crystal & case & functional & result \\
\hline
gaseous ZrCp(NH2)3⁺ & doublet, cation of: triamido(cyclopentadienyl)zirconium & ωB97X-D3(BJ) & shortest central atom–ligand distance d(Zr–C) 2.481 Å; maximum Zr–C distance (central atom to ligand) 2.516 Å; shortest central atom–ligand distance d(Zr–N) 2.014 Å; maximum Zr–N distance (central atom to ligand) 2.224 Å; smallest Cp(centroid)–Zr–N angle 100 °; largest Cg–Zr–N angle (Cg = Cp ring centroid) 116 ° \\
gaseous Zr(CH2Ph)Cl3⁻ & doublet, rearranged, anion of: (benzyl)trichlorozirconium & ωB97X-D3(BJ) & shortest Zr–C distance 2.292 Å; shortest Zr–Cl distance 2.422 Å \\
gaseous ZrCp2Cl2 & name: dichlorobis(cyclopentadienyl)zirconium & ωB97X-D3(BJ) & shortest central atom–ligand distance d(Zr–C) 2.481 Å; maximum Zr–C distance (central atom to ligand) 2.522 Å; distance between the central Zr atom and a coordinating Cl atom 2.412 Å; bond angle ∠(Cl–Zr–Cl) 100 °; smallest angle at Zr between Cl and a Cp ring centroid 105 °; max ∠(Cl–Zr–Cp) 107 ° \\
gaseous ZrCpF2⁻ & singlet, anion of: (cyclopentadienyl)difluorozirconium & ωB97X-D3(BJ) & shortest central atom–ligand distance d(Zr–C) 2.411 Å; maximum Zr–C distance (central atom to ligand) 2.589 Å; distance between the central Zr atom and a coordinating F atom 1.977 Å; smallest Cp(centroid)–Zr–F angle 116 °; largest Cg–Zr–F angle (Cg = Cp ring centroid) 128 °; bond angle ∠(F–Zr–F) 115 ° \\
gaseous Zr(MeCp)(OMe)3 & - & PBE0-D3(BJ) & shortest Zr-C distance, centre to ligand 2.525 Å; max. Zr-C bond length (central atom to ligand) 2.545 Å; R(Zr-O), central atom-ligand 1.935 Å; IAO atomic charge at the Zr center 1.52 e; central-atom Zr charge from Bader charge analysis 2.50 e \\